Computed values

When a Tl atom occupying an In lattice site in K2NaInBr4 in P2/m (1 out of 4) is calculated with PBEsol, the ΔE_sub is -0.42 eV. When a Co atom occupying a Ni lattice site (next to 3 B and 10 Ni) in trinickel boride (Ni3B) in P1 (1 out of 24) is calculated with r²SCAN (remark: doubtful: the cells may differ in a second way, such as a distortion that only some of them made, so their differences needn't come from the stated change), the ΔE_sub is 0.30 eV.